DFT results

[HSE] In₂NAs in P4̄m2, #115: computed E_gap = 0.00 eV
[HSE] ScRhPd₂ in P4/mmm, #123: lowest zone-center optical phonon frequency (negative if imaginary) = 133.4 1/cm
[GGA-PBEsol] Ca₂Ir₂AlSi in P4mm, #99: density of states N(E) averaged over approximately E_F ± 0.2 eV = 0.471 states/eV per atom, Voigt–Reuss–Hill shear modulus = 50.01 GPa, Young's modulus E in the Hill approximation = 122.3 GPa, elastic tensor component C11 = 189.6 GPa, elastic tensor component C12 = 62.54 GPa, elastic tensor component C13 = 35.92 GPa
[GGA-PBEsol] Mg3Hg2Te5 in R3m, at 2 GPa: computed E_gap = 0.54 eV
[PBEsol+SOC] Co₂Ni₄Pt₃ in C2/m, #12: density of states N(E) averaged over approximately E_F ± 0.4 eV = 1.265 states/eV per atom, largest on-site spin moment = 1.897 Bohr magnetons, largest orbital moment magnitude on any atom = 0.063 Bohr magnetons
[PET-OMat-S (machine-learned potential)] Hg₄SSe₂Te in R3m, #160: Voigt–Reuss–Hill shear modulus = 13.74 GPa, Young's modulus E in the Hill approximation = 36.92 GPa, elastic tensor component C11 = 60.96 GPa, elastic tensor component C12 = 27.66 GPa, elastic tensor component C13 = 27.30 GPa, elastic tensor component C33 = 67.95 GPa
[vdW-DF3-opt2] Ag₂CdTiS₂Te₂ in Fmm2, #42: E_form = -0.47 eV atom⁻¹
[GGA-PBEsol] KF₂ in I4/mmm, #139: density of states N(E) averaged over approximately E_F ± 0.2 eV = 1.557 states/eV per atom, average Fermi velocity = 0.743 10⁵ m/s